Calculated properties

| Formula | Symmetry | System | Functional | Remark | Result |
|---|---|---|---|---|---|
| OH adsorbed on amorphous SiO2 with 4.1 OH per nm² | - | non-dissociative adsorption, θ = 0.69 nm⁻² | rev-vdW-DF2//r2SCAN+rVV10 | the same calculation in r2SCAN+rVV10 missed its lab check; distant slab atoms move, so it may depend on the cell's size; one small patch, and a learned potential made the glass; the surface is metastable, as it has a lower form; a bond of the surface opens | adsorption energy (negative if bound) -1.03 eV |
| amorphous Si3N4 with 4.3 NH2 and 4.3 NH per 100 Å² of surface | - | reaction NH2* + PhCOOH → C7H5O2* + NH3 (PhCOOH = benzoic acid), lateral cell area: 1.16 nm² | r2SCAN+rVV10 | not checked against measurements; its edge-sharing tetrahedra may be unusually reactive; one patch of a glass that a learned potential made; the slab has a lower form | reaction energy (from the separated reactants to the adsorbed products) -1.01 eV; reaction energy (from the separated reactants to the separated products) -0.68 eV; desorption energy of the gaseous product 0.33 eV |
| gaseous BaF2 | - | name: barium difluoride | CCSD(T)//ωB97X-D3(BJ) | not checked against measurements | vertical ionization energy 11.29 eV; adiabatic ionization energy 10.37 eV; vertical electron affinity 0.50 eV; adiabatic electron affinity 0.57 eV; anion vertical detachment energy 0.62 eV |
| hafnium zirconate | Pc, no. 7 | O-site C (C_{O}), polar orthorhombic phase, Hf and Zr in alternate (001) planes, charge +1, spin 1/2, on the O site with 2 Hf and 2 Zr at a mean 2.19 Å, about C1 symmetry, nucleus: O with 1 C at 1.43 Å, 2 Zr at 2.14 to 2.17 Å and 2 Hf at 2.72 to 2.75 Å, 1.43 Å from the atom with the most spin | HSE06 | this charge is never the stable one | net p spin on the atom (in its PAW sphere) 0.080 electrons |
| amorphous In-Ga-Zn oxide (In:Ga:Zn = 5:1:3) | - | Zn atom (bonded to 4 O; 3.45 Å from the defect) at an O vacancy (charge +2; the missing O was bonded to 1 Ga and 2 Zn; nearest metals Zn at 2.4 Å, Ga at 2.5 Å, Zn at 2.7 Å, Zn at 3.0 Å and Zn at 3.4 Å) | r²SCAN | such values missed their lab check; a learned potential made the glass; includes a lasting rearrangement of the glass | quadrupole coupling C_Q of ⁶⁷Zn 25.3 MHz; field-gradient asymmetry η 0.53 |
| Hf0.5Zr0.5O2, polar orthorhombic phase (Pca21) | - | (101)-oriented film, ε = -3% (biaxial), one Hf16Zr16O64 special quasirandom structure, monodomain, x1 along the long cell axis, x3 along P referenced to fluorite | LDA | not checked against measurements | piezoelectric constant d33,f of a clamped film (along its normal) -5.88 pm/V |
| melt-quenched amorphous InGaZnO4 (quench rate 3 K/ps) | - | Zn atom (bonded to 4 O; 3.24 Å from the defect) at an O vacancy (charge +2; the missing O was bonded to 2 In, 1 Ga and 1 Zn; nearest metals In at 2.3 Å, Zn at 2.4 Å, In at 2.4 Å, Ga at 2.7 Å and Zn at 3.2 Å) | LAK on r2SCAN geometries | such values missed their lab check; a learned potential made the glass | quadrupole coupling C_Q of ⁶⁷Zn 14.9 MHz |
| substrate-free HfO2 film 6 cation layers thick, cut parallel to the (100) plane of the antipolar Pbca crystal | - | ε∥ = -1.5% (biaxial), both faces clean, (hkl) in the 10.0 × 5.2 × 5.0 Å setting | r2SCAN+rVV10 | not checked against measurements | in-plane stress along the cell's 4.97 Å edge (of the equally strained bulk crystal, positive if tensile) -6.79 GPa; in-plane stress perpendicular to the cell's 4.97 Å edge (of the equally strained bulk crystal, positive if tensile) -7.44 GPa; in-plane shear stress magnitude along the cell's 4.97 Å edge (of the equally strained bulk crystal) 0.01 GPa; surface stress along the cell's 4.97 Å edge (positive if tensile) 1.24 N/m; surface stress perpendicular to the cell's 4.97 Å edge (positive if tensile) 3.25 N/m; magnitude of the shear surface stress along the cell's 4.97 Å edge 1.82 N/m |
| 4H-carborundum | P6_3mc, no. 186 | Si-site Pt (Pt_{Si}), minimum-energy configuration at every charge state | HSE06 | the spin is unsure; not checked against measurements | lowest principal value of the elastic dipole (positive if it expands the crystal) (charge 0) 4.3 eV; middle principal value of the elastic dipole (positive if it expands the crystal) (charge 0) 12.3 eV; highest principal value of the elastic dipole (positive if it expands the crystal) (charge 0) 12.6 eV |
| isolated neutral Ba–Pb diatomic system | - | lowest electronic state found, head-on collision, vs. center-of-mass energy | scalar-relativistic CCSD(T) | not checked against measurements | distance of closest approach (at 300 eV) 1.064 Å; distance of closest approach (at 3000 eV) 0.583 Å |
| gas-phase dissociative electron attachment e⁻ + GeF4(NCMe) → GeF3(NCMe)⁻ (as loosely held pieces) + F | - | NCMe: acetonitrile | B2GP-PLYP-D3(BJ)//ωB97X-D3(BJ) | not checked against measurements | thermochemical threshold energy at 0 K 1.22 eV |
| vacancy-compensated Y-doped Pca2₁ ZrO2, Y on 6.25% of cation sites and vacancies on 1.56% of O sites | - | (001)-oriented film, ε = -1% (biaxial), one Zr30Y2O63 special quasirandom structure, monodomain, x1 along the long cell axis, x3 along P referenced to fluorite | r²SCAN | not checked against measurements | elastic constant C44 82 GPa; elastic constant C55 78 GPa; elastic constant C66 116 GPa |
| clean (100)-oriented TiN surface | - | Al atom (bonded to 3 C, and to N of the surface) of intact adsorbed AlEt3, θ = 0.86 nm⁻² | RPBE ΔSCF on r2SCAN+rVV10 geometries | its lab check passed, but had no case like this; its calibration, in a metal, may not carry over; the hole is probably overscreened in this small cell | core-level Al 2p3/2 binding energy (from the Fermi level, calibrated to one measured line) 73.36 eV |
| N vacancy in a stack of orthorhombic Hf0.5Zr0.5O2 between TiN(111) electrodes with 5.6 more O per nm² | - | depth in electrode 1.1 Å (from interface 1), coordination 6 Ti, sheet density 6.3×10¹³ cm⁻² | r²SCAN | one site in one model; the oxide holds a little charge at the Fermi level; only its sign was checked against measurements | shift of the electron barrier (positive if the effective work function rises) 0.02 eV |
| non-crystalline In–Ga–Zn oxide with [In]:[Ga]:[Zn] = 4:1:1 | - | O atom (bonded to 3 In and 1 Zn; 3.07 Å from the defect) at an O vacancy holding one H (charge -1; as H on metal; the missing O was bonded to 3 In and 1 Ga; nearest metals In at 1.6 Å, In at 1.7 Å, In at 2.5 Å, In at 3.3 Å and In at 3.4 Å) | r²SCAN | such values missed their lab check; a learned potential made the glass; it may ionize in a larger cell; metals trap two of the electrons, and in HSE06 such forms are almost never as stable as charge +1 | quadrupole coupling C_Q of ¹⁷O 3.59 MHz; field-gradient asymmetry η 0.35 |
| monoclinic zirconium(IV) oxide | - | O-site S (S_{O}), on O bonded to 3 Zr at 2.09 Å on average, magnetization 0 μB per cell at charge +6 and 1 μB per cell at charge +5, not the lowest-energy form at charge +6 | DD-r2SCAN | it has rearranged away from the named sites; one charge is never the lowest (negative U); an unsure charge correction; other motions may carry the capture; the carrier moves to other atoms on the way, and a lower barrier may exist; one vibration describes it poorly; such barriers missed their lab check, and real ones can be far lower | Marcus capture barrier (electron capture at charge +6) 0.06 eV |